bare Ru(0001) versus amorphous SiO2 with 4.1 OH per nm², initial uptake of tricarbonyl(trimethylenemethane)ruthenium after the inhibitor benzaldehyde (100 Pa; a layer with a one-molecule gap in each cell wherever it stays), precursor at 10 Pa by transition-state theory on rev-vdW-DF2//r2SCAN+rVV10 (no better than guessing on published processes) (remark: this method missed its lab check on sticking probabilities; first steps on ideal surfaces, not a film's selectivity; one patch of a glass that a learned potential made; the reference surface relaxed to a lower form; the slab has a lower form; this approach missed its lab check on selectivity; uptake on Ru(0001) may be too high) => log10 of the uptake rate ratio of Ru(0001) to SiO2 at 150 °C 4.4